First-principles data

Within r2SCAN, cleavage through a sheet of P on Al sites in the (111) plane of Al [Fm-3m] (3.63 P per nm² or 1 per 4 primitive cells of the plane, neutral cell, cut between atomic planes 2.30 Å apart, with P in the crystal before cleaving) (remark: estimated from the stress that remains) is found to have a dilation normal to the plane of the sheet of -0.03 angstrom.